First-principles data

When gaseous ZrCl3(NMe2) (name: trichloro(dimethylamido)zirconium) is calculated with r²SCAN-D4//ωB97X-D3(BJ) (remark: not checked against measurements; a structure keeps a stray imaginary mode), the adiabatic IE is 8.33 eV.
When SiClI on Si-terminated tetragonal MoSi2(112) is calculated with rev-vdW-DF2, the shortest bond between an Si atom of the adsorbate and an Si atom of the surface is 2.28 angstrom, the shortest Si–Mo bond length between adsorbate and surface is 2.54 angstrom, the intramolecular Cl–Si bond length of the adsorbed species is 2.09 angstrom and the intramolecular Si–I bond length of the adsorbed species is 2.51 angstrom.
When the reaction MoOCl4 → MoCl4* + O* at a full inhibitor layer of 3-hexyne (bound by hexyne → C6H9* + ½ H2; 3.3 per nm²) on bare Mo(110) surface (1.54 nm² slab cell, gas phase at 10 Pa) is calculated with transition-state theory on optB88-vdW//r²SCAN+rVV10 (remark: not checked against measurements; from a constrained structure, not a true saddle; with estimated vibrations), the log10 of the backward rate constant (s⁻¹) at 400 °C is 10.2.
When CH3OH adsorbed on the Ru(10-15) surface is calculated with optB88-vdW//rev-vdW-DF2 (remark: the same calculation in rev-vdW-DF2 missed its lab check), the adsorption energy ΔE_ads (exothermic negative) is -1.04 eV and the E_form (ref. CH4(g), H2O(g), H2(g)) is 0.11 eV.
We ran r²SCAN+rVV10 on the reaction Si-N + HF → Si-F + H-N of one molecule with one Si-N bond in vitreous Si4O5N2 (before reaction, molecule adjacent to a single bond of length 1.62 Å selected for low TS energy, target Si bound to 4 N, departing N bound to 2 Si with a bond angle of 142°) (remark: a learned potential made the glass) and found that its Si···N separation of the attacked centre and the leaving atom is 1.64 angstrom, its distance from the molecule-derived F to the attacked Si site is 2.88 angstrom, its distance of the transferred hydrogen atom from the molecule's fluorine atom is 0.98 angstrom and its internuclear distance r from the migrating H to the leaving-group N is 1.70 angstrom.
When the (11-20) 180° domain wall in wurtzite ZnSe (inversion domain boundary running along the armchair direction) is calculated with r²SCAN+rVV10 (remark: this method missed its lab check), the dilation across the domain wall is 10 pm.
When a Ga atom (bonded to 4 O; 3.19 Å from the defect) at interstitial H (charge -1; as a hydroxyl; nearest metals Ga at 2.4 Å, Ga at 2.5 Å, In at 2.6 Å, Ga at 2.7 Å and In at 2.9 Å) in amorphous In-Ga-Zn oxide (In:Ga:Zn = 1:4:1) is calculated with LAK on r²SCAN geometries (remark: such values missed their lab check; a learned potential made the glass; metals trap two of the electrons, and in HSE06 such forms are almost never as stable as charge +1; includes a lasting rearrangement of the glass), the ⁷¹Ga C_Q is 10.1 MHz.
When gaseous CuCl⁻ (doublet, anion of: copper monochloride) is calculated with ωB97X-D3(BJ), the ZPVE is 0.017 eV and the vibrational constant ω_e is 282 cm-1.
When a rearranged configuration of the OH-covered amorphous InGaZnO4 surface after exchange of 3.4 OH groups per nm² for Cl (1.16 nm^2 surface supercell) is calculated with HSE06//r²SCAN+rVV10 (remark: a rebuilt layer, which a real surface needn't reach; one patch of a glass that a learned potential made), the shift of the vacuum level from the unmodified surface, relative to the potential deep in the slab is 0.76 eV.
When a C atom (bonded to 3 H and N; C-N 1.45 Å; one of 4 alike) of intact adsorbed ZrCp(NMe2)3 on p(2×2)-O/Ir(111) (0.25 ML, fcc hollow) (θ = 0.98 nm⁻²) is calculated with r²SCAN ΔSCF on r²SCAN+rVV10 geometries (remark: not checked against measurements), the initial-state part of the C 1s shift (relative to C bonded to 3 H and N in gaseous ZrCp(NMe2)3, after adding the adsorbate-free surface's work function) is 1.61 eV.
When atomic C adlayer on N/Ti-terminated TiN(100) (cell cross-section 1.07 nm^2) is calculated with RPBE//rev-vdW-DF2 (remark: not checked against measurements; the surface itself rearranges), the ΔE_f per adsorbate at 5.6 nm^-2 vs. CH4(g) and H2(g), mean is 3.66 eV, the ΔE_f per adsorbate at 9.3 nm^-2 vs. CH4(g) and H2(g), mean is 3.80 eV and the ΔE_f per adsorbate at 11.2 nm^-2 vs. CH4(g) and H2(g), mean is 3.84 eV.
We ran BEEF-vdW on rescaled rev-vdW-DF2 geometries on Cu in place of one Ni atom in the top plane of the ferromagnetic Ni(100) surface (remark: the same calculation in rev-vdW-DF2 missed its lab check on pure metals) and found that its E_f(Cu_Ni) vs. solid Cu and FM bulk Ni is -0.18 eV and its ΔE_seg (this site minus the equivalent site at 5.2 Å depth) is -0.33 eV.